{"compound": "YTlCs2F6", "space_group": "Fm-3m", "method": "DFT-HSE06", "calculated Eg^dir [eV]": 6.30, "calculated electronic band gap Eg with SOC included [eV]": 5.77, "calculated lowest direct bandgap including spin-orbit interaction [eV]": 5.90}
{"compound": "SnAl4O7", "space_group": "Pmn21", "method": "GW (G0W0 from r2SCAN)", "calculated Eg^dir [eV]": 6.55, "QP weight at the VBM": 0.80, "spectral weight of the quasiparticle peak at the CBM": 0.84, "calculated electronic band gap Eg with SOC included [eV]": 6.10, "calculated lowest direct bandgap including spin-orbit interaction [eV]": 6.54}
{"compound": "SnIn2ZnO6", "space_group": "R3", "method": "GW (G0W0 from r2SCAN)", "calculated Eg^dir [eV]": 3.38, "QP weight at the VBM": 0.77, "spectral weight of the quasiparticle peak at the CBM": 0.83, "calculated electronic band gap Eg with SOC included [eV]": 3.32, "calculated lowest direct bandgap including spin-orbit interaction [eV]": 3.37}
{"compound": "VTiO3", "space_group": "R-3", "method": "GW (G0W0 from r2SCAN)", "calculated Eg^dir [eV]": 1.12, "calculated electronic band gap Eg with SOC included [eV]": 0.90, "QP weight at the VBM": 0.59, "spectral weight of the quasiparticle peak at the CBM": 0.63}
{"compound": "MoUBaO6", "space_group": "C2/c", "method": "DFT-HSE06", "calculated Eg^dir [eV]": 1.85}
{"compound": "Fr5HI4", "space_group": "I4", "method": "r2SCAN+rVV10", "calculated Eg^dir [eV]": 3.32, "calculated electronic band gap Eg with SOC included [eV]": 3.08, "calculated lowest direct bandgap including spin-orbit interaction [eV]": 3.30}
{"compound": "MnTh3N6", "space_group": "Cmc21", "method": "DFT-HSE06", "calculated Eg^dir [eV]": 0.82}
{"compound": "CrCdTlF6", "space_group": "Imma", "method": "DFT-HSE06", "calculated Eg^dir [eV]": 5.18, "calculated electronic band gap Eg with SOC included [eV]": 5.08}
{"compound": "SnRbS3", "space_group": "P-1", "method": "DFT-HSE06", "calculated Eg^dir [eV]": 2.76, "calculated electronic band gap Eg with SOC included [eV]": 2.51, "calculated lowest direct bandgap including spin-orbit interaction [eV]": 2.76}
{"compound": "NpScK2Se4", "space_group": "P2/m", "method": "DFT-HSE06", "calculated Eg^dir [eV]": 1.27}
{"compound": "GaTl5Cl8", "space_group": "F-43m", "method": "DFT-HSE06", "calculated Eg^dir [eV]": 4.33, "calculated electronic band gap Eg with SOC included [eV]": 4.08, "calculated lowest direct bandgap including spin-orbit interaction [eV]": 4.19}
{"compound": "In2RaF8", "space_group": "C2/m", "method": "DFT-HSE06", "calculated Eg^dir [eV]": 5.87, "calculated electronic band gap Eg with SOC included [eV]": 5.86, "calculated lowest direct bandgap including spin-orbit interaction [eV]": 5.86}